Simulation summary

Eliashberg theory (on r²SCAN's linear response, with PBEsol's spin-orbit correction) gives BaMg4Sn2 in P42/mnm a λ⟨ω²⟩ (r2SCAN, with any SOC correction) of 143 meV² and an Allen-Dynes logarithmic average frequency ωln (r2SCAN, any SOC correction included) of 12.1 meV.
Eliashberg theory (on r²SCAN's linear response, with PBEsol's spin-orbit correction) predicts that SrAuIn₃ in I4mm has a λ⟨ω²⟩ (r2SCAN, with any SOC correction) of 48 meV² and an Allen-Dynes logarithmic average frequency ωln (r2SCAN, any SOC correction included) of 8.1 meV.
Eliashberg theory (on r²SCAN's linear response, with PBEsol's spin-orbit correction) gives Ni₂PtSi₄ in R3̄m a λ⟨ω²⟩ (r2SCAN, with any SOC correction) of 283 meV² and an Allen-Dynes logarithmic average frequency ωln (r2SCAN, any SOC correction included) of 16.7 meV.
Eliashberg theory (on r²SCAN's linear response, with PBEsol's spin-orbit correction) gives AgSnSe₂ in R3̄m a λ⟨ω²⟩ (r2SCAN, with any SOC correction) of 73 meV² and a logarithmic average phonon frequency ω_log of 10.2 meV.
r²SCAN gives Ba₆Pd₂Ag in P3̄1m a λ⟨ω²⟩ (r2SCAN, with any SOC correction) of 10 meV² and a logarithmic average phonon frequency ω_log of 5.9 meV.
r²SCAN gives antiperovskite La3InO in Pm-3m a λ⟨ω²⟩ (r2SCAN, with any SOC correction) of 102 meV², an Allen-Dynes logarithmic average frequency ωln (r2SCAN, any SOC correction included) of 13.1 meV and a Bc(0 K) of 0 mT.
r²SCAN predicts that Y₂NiP₂ in P6₃/mmc has a λ⟨ω²⟩ (r2SCAN, with any SOC correction) of 135 meV² and a logarithmic average phonon frequency ω_log of 19.9 meV.
r²SCAN predicts that Zr₂B₃ in Cmcm has a λ⟨ω²⟩ (r2SCAN, with any SOC correction) of 572 meV² and a logarithmic average phonon frequency ω_log of 31.6 meV.